Simulation summary

gaseous TiHCl⁺, doublet, cation of: chlorohydridotitanium
functional: ωB97X-D3(BJ)
Ti-H distance: 1.654 Å
Ti-Cl distance: 2.110 Å
Cl-Ti-H angle: 110 degrees

H-terminated Si(100)-(2×1), one H per dimer atom, etch step (*Si)2(*SiH)Si(OH) + HF(g) → (*Si)2SiF(OH) + *SiH2 (HF breaking the Si-Si dimer bond), A = 1.18 nm² per surface cell
functional: ωB97M-V//r2SCAN+rVV10
remark: not checked against measurements
adsorption energy before reaction (negative if bound): -0.52 eV
reaction energy (from the separated reactants to the product): -1.66 eV

gaseous PHBr2⁻, doublet, anion of: dibromophosphine
functional: ωB97X-D3(BJ)
Hirshfeld charge on the P atom: -0.04 e
Hirshfeld charge on the H atom: -0.03 e
Hirshfeld charge on each Br atom: -0.47 e
Hirshfeld spin population on the P atom: 0.81
Hirshfeld spin population on the H atom: 0.03
Hirshfeld spin population on each Br atom: 0.08

diamond (C), substitutional Cu impurity (Cu_C), charge -1, spin 1, about C2v symmetry, nucleus: C with 3 C at 1.47 to 1.50 Å and 1 Cu at 1.77 Å, 1.77 Å from the atom with the most spin, mean of 2 alike
functional: r2SCAN on HSE06 geometries
remark: in a test radical the isotropic part was over 25% off the all-electron value
isotropic ¹³C hyperfine coupling a: 8.52 MHz
axial ¹³C hyperfine coupling b (A∥ = a + 2b): 8.30 MHz